| formula | case | functional | remark | In 1s XPS binding energy shift (initial-state approximation) referenced to the mean of all In sites in the defect-free film [eV] | initial-state chemical shift of the In 1s XPS binding energy from the same atom's defect-free value [eV] |
|---|---|---|---|---|---|
| InGaZnO₄ (amorphous) | In atom (bonded to 5 O; to 6 O without the defect; 2.60 Å from the defect) at an O vacancy (charge +2; the missing O was bonded to 3 In and 1 Ga; nearest metals Ga at 2.2 Å, In at 2.2 Å, In at 2.3 Å, In at 2.6 Å and Ga at 3.4 Å) | r2SCAN meta-GGA | not checked against measurements; a learned potential made the glass; without the cell's charged background, about 0.2 eV higher per unit of positive charge; with the core hole its sign may differ | 0.52 | 0.49 |